Compound, Symmetry, Case, Functional, Remark, Result
"aqueous conversion of [Ce(HO2)(O2)(H2O)5]⁺ (capped square antiprismatic, singlet, ligand bound by 3 O and 1 OH, protonated at coordinated O) to [Ce(HO2)(O2)(H2O)4]⁺ (dodecahedral, singlet, ligand bound by 3 O and 1 OH, protonated at coordinated O)", -, "balanced by liquid water; ligand, in any protonation state: peroxide", ωB97M-V/SMD//B3LYP-D4 with 12 explicit outer waters and a learned potential's vibrations, not checked against measurements; unsure by about 10 kJ/mol, standard free energy change ΔG° at 25 °C 0.0 kJ/mol
a-InGaO (In:Ga = 2:1), -, "Ga atom (bonded to 5 O at 1.83 to 2.29 Å), sample 5, generated by quenching, no defect introduced", LAK on r2SCAN geometries, such values missed their lab check; a learned potential made the glass, ⁷¹Ga NMR quadrupolar coupling parameter C_Q 15.3 MHz
o-HfO2, #29, "(H_{i}–Ti_{Hf}) defect complex, charge -3, C1 symmetry, local vibrational mode: the highest of 3", PBEsol at r2SCAN's lattice, -, harmonic frequency ω 1511 1/cm
clean Nb(110) surface after uptake of 13.0 I atoms/nm², -, "removal of one surface atom as NbI3(g), simulation cell with a 0.92 nm² cross-section parallel to the surface", rev-vdW-DF2//r2SCAN+rVV10, "not checked against measurements; a rebuilt layer, which a real surface needn't reach; an upper bound", "lowest-energy removal cost among the sites examined, any ligands taken off the surface 2.69 eV"
α-cristobalite SiO2(101) with 4.9 single silanols per nm², -, "band of the bend of CH bonded to two C and Hf (the 4th highest in wavenumber of 4 such; 4 modes per cell) at the reacting site after the step O-H* + Hf(MeCp)2Me(OMe) → O-Hf(MeCp)2Me* + MeOH, 1.6 nm² cell", PBEsol, such values missed their lab check in r2SCAN+rVV10; the product may have lower forms, intensity-weighted mean harmonic frequency 784 1/cm
a-Ga2O3, -, "Ga atom (bonded to 4 O; to 5 O without the defect; 1.84 Å from the defect) at an O vacancy (charge 0; the missing O was bonded to 3 Ga; nearest metals Ga at 1.6 Å, Ga at 1.8 Å, Ga at 2.1 Å, Ga at 3.1 Å and Ga at 3.3 Å)", r²SCAN, such values missed their lab check; a learned potential made the glass, ⁷¹Ga NMR quadrupolar coupling parameter C_Q -4.9 MHz; EFG asymmetry parameter η 0.82
Ga dangling bond (back-bonds to two As and one O) near Al2O3 on In0.5Ga0.5As(001) with a cation-terminated surface, -, "0.5 Å into the In0.5Ga0.5As from interface 2, the lower cation-terminated (001) face of In0.5Ga0.5As against Al2O3, total charge 0, reaction: Ga• + H2S → Ga-SH + H", HSE06, "one path at one site in one model; the dangling bond's spin starts on another atom; the released atom ends up bonded, not free; not checked against measurements", energy of the reaction-path starting point relative to the neutral dangling bond and H2S at infinite separation 0.05 eV; transition-state energy relative to the isolated neutral dangling bond and gas-phase H2S 1.06 eV; final-state energy relative to the isolated neutral dangling bond and gas-phase H2S 1.01 eV
diamond-cubic Ge, -, "(In_{Ge}–In_{Ge}) defect complex, net magnetization 1 μB (q = -1), 0 μB (q = -2)", HISS + one-dimensional multiphonon theory with HSE06 coupling, "the pair isn't bound at some charges; such values missed their lab check badly, and real capture can be far faster", "direct nonradiative multiphonon electron capture cross section at room temperature, initial charge state -1 3.9e-17 cm²"
single Sc atom on unsupported 1H-phase WS2 monolayer with a pore left by removing one W and its full shell of six S, -, as adsorbed, r2SCAN+rVV10, -, atoms-in-molecules (AIM) charge on Sc 1.56 e; Hirshfeld spin moment of Sc 0.02 Bohr magnetons; net spin magnetization 1 Bohr magnetons; d_min(Sc–W) 3.12 Å
rhombohedral Bi2Se3, #166, "Cl_{Se} center, at the 6c position, 3 × Bi at ⟨d⟩ = 2.85 Å", DD-RSH-CAM, a further charge may be stable; this method missed its lab check, highest stable charge state 1 e; lowest thermodynamically stable charge state 0.00 e
zinc-blende ZnTe, -, "(N_{Te}–Al_{Zn}) defect complex, charge 0, C3v symmetry, local vibrational mode: the 2nd highest of 4 found about its light atoms, 2-fold degenerate", r²SCAN, further local modes may be missing, harmonic wavenumber shift Δν for ¹⁵N-for-¹⁴N substitution at the defect's nitrogen atom -14.0 1/cm
hydroxylated α-Al2O3(0001) with 15.3 bridging OH/nm², -, "reaction O-AlBr2* + H2O → O-AlBr(OH)* + HBr (co-reactant's ligand exchange; following O-H* + AlBr3 → O-AlBr2* + HBr; the grafted Al is bonded to one O and two OH of the surface), cell cross-section 1.37 nm² parallel to the surface", transition-state theory on ωB97M-V//r2SCAN+rVV10, r2SCAN+rVV10 missed its lab check on barriers; a lower path may exist; the products lie above the transition state; the saddle may be that of another motion, log10 of the rate in s⁻¹ per unoccupied site for gas-phase reactant at 1 Torr crossing the barrier at 200 °C 5.0; log10 of the rate in s⁻¹ per unoccupied site for gas-phase reactant at 1 Torr crossing the barrier at 300 °C 4.7; log10 of the rate in s⁻¹ per unoccupied site for gas-phase reactant at 1 Torr crossing the barrier at 400 °C 4.5; log10(k/s⁻¹) from the adsorbed state at 100 °C 7.2; log10(k/s⁻¹) from the adsorbed state at 200 °C 8.6; log10(k/s⁻¹) from the adsorbed state at 300 °C 9.5
wurtzite ZnO, P63mc, "In on Zn's site next to a vacancy of O, in its lowest form at each charge", r²SCAN, the pair may not be bound; not checked against measurements, "lowest principal value of the elastic dipole tensor for q = +3, E_F = E_VBM (positive = expansive) 19.8 eV; elastic dipole P_mid (intermediate eigenvalue, positive for outward expansion of the crystal), charge +3, E_F = VBM 27.3 eV; highest principal component of the elastic dipole tensor, P_max (charge state +3, Fermi level at the valence band maximum, positive for expansion of the host) 27.3 eV"
amorphous Ru36Si54N10 (a-Ru36Si54N10), -, melted and then quenched, PBEsol, a learned potential made the glass, typical N–N nearest-neighbor distance 2.64 Å; typical d(N–nearest Ru) 2.90 Å; typical d(N–nearest Si) 1.77 Å; typical Ru–Ru nearest-neighbor distance 2.82 Å; typical d(Ru–nearest Si) 2.34 Å; typical Si–Si nearest-neighbor distance 2.53 Å
gaseous AlMe(SiMe3), -, name: methyl(trimethylsilyl)aluminium, binary-encounter-Bethe (BEB) theory on G0W0 levels//ωB97X-D3(BJ), not checked against measurements, total ionisation cross section σ_ion for 50 eV electrons 20.6 Å²; total ionisation cross section σ_ion for 70 eV electrons 20.9 Å²; total ionisation cross section σ_ion for 100 eV electrons 19.6 Å²; total ionisation cross section σ_ion for 200 eV electrons 14.7 Å²; total ionisation cross section σ_ion for 500 eV electrons 8.30 Å²; total ionisation cross section σ_ion for 1000 eV electrons 4.95 Å²
hexagonal Hf, #194, Mg_{Hf} center, PBEsol on r2SCAN geometries, not checked against measurements, E_sol(Mg) vs. bulk Mg 0.29 eV
rutile GeO2, #136, "Cd_{Ge} center, charge -2, atom: Ge with 6 O at 1.80 to 1.94 Å, 2.9 Å from the defect", PBEsol ΔSCF on r2SCAN geometries, such values missed their lab check, Ge 2p core-electron binding energy shift (ΔCEBE) relative to the pristine lattice -0.92 eV
cubic Mo, #229, "Sb_Mo at a ⟨100⟩-type edge dislocation, slip vector ⟨100⟩ on (011), line sense along ⟨011⟩, one defect per 8.9 Å of dislocation length", PBEsol, the same calculation in r2SCAN missed its lab check in other metals, dislocation binding energy E_b (E_b > 0 means attraction) 1.51 eV
the reactant complex of the gas-phase silylation Ni(dmap)2 + SiH2Cl2 → Ni(SiHCl2)(dmap) + Hdmap, -, "singlet; Hdmap: 1-dimethylamino-2-propanol, dmap: 1-dimethylamino-2-propoxide", ωB97X-D3(BJ), spin-contaminated, Ni–O distance (bond broken in the reaction) 1.92 Å; Mayer bond order (MBO) of the Ni–O bond cleaved during the reaction 0.89; H–Si distance (bond broken in the reaction) 1.48 Å; Mayer bond order (MBO) of the H–Si bond cleaved during the reaction 0.92; d(Ni–Si) for the bond formed by the reaction 3.19 Å; Mayer bond order for the nickel–silicon bond established in the course of the reaction 0.04
a-GaZnO (Ga:Zn = 5:1), -, "O atom (bonded to 2 Ga and 1 Zn; 3.84 Å from the defect) at interstitial H (charge +1; as a hydroxyl; nearest metals Ga at 2.4 Å, Ga at 2.4 Å, Ga at 2.8 Å, Zn at 2.9 Å and Ga at 3.0 Å)", r²SCAN, such values missed their lab check; a learned potential made the glass, C_Q (e²qQ/h) of ¹⁷O 5.31 MHz; EFG asymmetry parameter η 0.21
non-crystalline HfO2 layer over a non-crystalline InGaZn4O7 underlayer, -, In atom (bonded to 6 O at 2.12 to 2.25 Å; 4.1 Å from the defect's centre; 4.1 Å into the amorphous InGaZn4O7 from the interface) at a Zn vacancy with added H (charge -1; 1.4 Å into the amorphous InGaZn4O7 from the interface) in a stack, PBEsol ΔSCF on HSE06 geometries, atoms' shifts narrowly missed their lab check; one small model of the interface; includes a wider rearrangement of the stack; the passivant doesn't stay bonded at the defect, "In 3d BE shift (reference: mean peak position inside the amorphous InGaZn4O7, defect absent) -0.45 eV; In 3d initial-state shift with respect to the average binding energy in the interior of the amorphous InGaZn4O7 without the defect -0.52 eV; final-state relaxation component of the indium 3d photoemission shift from the average line inside the amorphous InGaZn4O7 before the defect is introduced 0.07 eV"
insertion Ti(CH3)Cl3(g) + SiCl2(g) → Ti(SiCl2CH3)Cl3(g), -, -, r2SCAN-D4//ωB97X-D3(BJ), the same calculation in ωB97M-V missed its lab check on activation energies, 298 K activation enthalpy for the singlet channel measured from the separated-reactant asymptote 0.1 kJ/mol
β-Si3N4(0001) with surface group densities of 6.0 nm⁻² for NH2 and 6.0 nm⁻² for NH, -, "etch step (*N)2(*NH)SiCl + HF(g) + H2O(g) → (*N)2(*NH)SiF + HCl(g) + H2O(g) (HF replacing Cl, with H2O as the proton's relay), computational cell spanning 1.50 nm² in the surface plane", r2SCAN+rVV10, -, "ΔE_ZPE (coadsorption of both molecules, before reaction) 0.16 eV"
the aqueous cleavage of the Si-N bond of Si(NH2)F2-NHSiH3 (a cluster model of silicon nitride) by H2PO4⁻, -, "3 further explicit waters, etchant at 1 mol/L, associative path", ωB97M-V/SMD//B3LYP-D4, this method missed its lab check, Gibbs energy change ΔG for forming the prereaction complex from the separated reactants at 25 °C 20.5 kJ/mol; free energy of TS1 (Si–O formation with H transfer) relative to the isolated reactants at 25 °C 31.4 kJ/mol; ΔG of the first intermediate (adduct) vs. separated reactants at 25 °C -35.5 kJ/mol; G(TS2) − ΣG(isolated reactants) for the Si–O bond-forming step at 25 °C -2.3 kJ/mol; free energy of intermediate 2 (an adduct) with respect to the isolated reactants at 25 °C -17.5 kJ/mol; free energy of the third activated complex (H transfer) relative to the sum of the individual reactant free energies at 25 °C -8.9 kJ/mol
trigonal W2C, #162, "Mg_{W} center, Δμ_i ≤ 0 and vacancy E_f ≥ 0 as the only bounds on the rich limits, no limits from other compounds", PBEsol on r2SCAN geometries, not checked against measurements, "Mg impurity formation energy in the W-rich limit, referenced to bulk Mg 0.30 eV; Mg impurity formation energy in the C-rich limit, referenced to bulk Mg 0.20 eV"
dissociation of adsorbed CH3CH2CH2 into adsorbed CH3CHCH2 and H on the Co/Si-terminated CoSi2(110) surface, -, -, rev-vdW-DF2, not checked against measurements, reaction energy with each species adsorbed separately -0.08 eV
clean (100) facet of MgO, -, "ordered monolayer of the alcohol C12H26O (R-OH → RO* + H*, R = dodecyl, H* on a surface anion), surface density 3.79 molecules per nm², 1 in each cell", optB88-vdW on rev-vdW-DF2 geometries, "not checked against measurements; protons moved, so the layer isn't quite the equation's product", energy of reaction per attached molecule starting from the unfunctionalised substrate and the gas (negative if downhill) -2.07 eV
an O vacancy with added OH near the interface of SiO2 on Si(001) (model 2), -, 0.8 Å into the Si from interface 1, TASK, one site in one model; one charge is only metastable; a lower structure may be missing; the same calculation in HSE06 missed its lab check, +1/0 CTL with respect to the VBM of Si 1.17 eV
"N_3≡P configuration, P substituting for the dangling-bond Si, near the interface of Si3N4 on the polar GaN faces", -, "5.1 Å into amorphous Si3N4 from interface 2 (N face, (000-1), of GaN)", HSE06, one site in one model; the defect moves or rebonds away from this site; this method missed its lab check, "trap energy E_T − E_V for the +2/0 transition, with respect to the GaN valence band 1.05 eV"
surface reaction SiH4(ads) → SiH3(ads) + H(ads) on Co/Si-terminated CoSi(100) initially covered with CH2CHCH2 at 3.4 per nm², -, 1.17 nm² of surface per periodic cell, rev-vdW-DF2, "this method missed its lab check on clean surfaces' barriers; the layer rearranges into a higher form than its reference, and a lower one may exist; it may split as it lands", activation energy from the adsorbed reactant 0.14 eV
a single Pt adatom on Ag(100), -, -, r2SCAN+rVV10, -, "distance to the closest Ag atom at the transition state for the easiest surface hop 2.53 Å; transition-state height above the clean surface's topmost atom, for the lowest-barrier hop 1.81 Å; Bader charge at the transition state of the lowest-barrier hop -0.46 e; absolute value of the Hirshfeld-projected spin moment on the adatom, easiest-hop TS 0.00 Bohr magnetons"
decomposition of adsorbed MoOCl4 to adsorbed MoOCl3 and adsorbed Cl on silicon-terminated Mo3Si(110) with 8.9 preadsorbed silicon atoms per square nanometer, -, 1.35 nm² of surface per periodic cell, harmonic transition-state theory on r2SCAN+rVV10//rev-vdW-DF2, "the same calculation in rev-vdW-DF2 missed its lab check on clean surfaces' barriers; no saddle, as the path falls straight to the products; may be too fast, as any rise to the separated fragments isn't counted", log10 of the reactive sticking coefficient at 300 °C 0.0